Simulation summary

Crystal, Symmetry, Functional, Result
RbZnRuBr6, P312, r²SCAN+rVV10, ab-plane hole mass 5.9 m_0; hole effective mass along [001] 7.1 m_0
Li2AgNpCl8, P-1, r²SCAN+rVV10, effective hole mass 11° away from the [1−10] direction 4.5 m_0; m* of holes at 20° from the normal to (001) 11 m_0; effective hole mass 18° away from the [110] direction 27 m_0
Li4AuI5, R3m, r²SCAN+rVV10, ab-plane hole mass 0.55 m_0
Bi2SeS2, Immm, r²SCAN+rVV10, "effective hole mass parallel to b 0.13 m_0; hole effective mass along [001] 0.79 m_0; a-axis hole mass m_h,a 0.84 m_0"
calcium dicarbide, C2/m, r²SCAN, hole effective mass m_h* at 3° from the (100) normal 1.9 m_0; effective hole mass parallel to b 2.4 m_0; hole effective mass at 3° from the c axis 5.1 m_0
ZnBeSe2, Cm, r²SCAN, effective hole mass parallel to b 0.39 m_0; effective hole mass along a direction 15° from the a axis 1.2 m_0; m* of holes at 15° from the normal to (001) 1.5 m_0
RbCuThSe3, Cmcm, r²SCAN+rVV10, "a-axis hole mass m_h,a 0.51 m_0; hole effective mass along [001] 2.2 m_0; effective hole mass parallel to b 20 m_0"
CuSeO4, C2/c, r²SCAN, m* of holes at 3° from the normal to (001) 1.6 m_0; effective hole mass along a direction 3° from the a axis 4.1 m_0; effective hole mass parallel to b 4.5 m_0
TlRuH2F8, C2/m, r²SCAN+rVV10, hole effective mass along [001] 0.91 m_0; m_h* normal to the bc plane 25 m_0; effective hole mass parallel to b 40 m_0
Rb3Ho(AsO4)2, P-3m1, r²SCAN, ab-plane hole mass 9.7 m_0; hole effective mass along [001] 4.8 m_0
CaMn4O8, P-1, r²SCAN+U, effective hole mass 19° away from the [10−1] direction 1.2 m_0; hole effective mass at 14° from the c axis 3.4 m_0; hole effective mass at 2° from the normal to the ac plane 41 m_0
C8H12N6NiO2S2, P2_1/c, r²SCAN+rVV10, effective hole mass 2° away from the [10−1] direction 2.0 m_0; effective hole mass parallel to b 4.2 m_0; hole effective mass m_h* at 23° from the (100) normal 8.0 m_0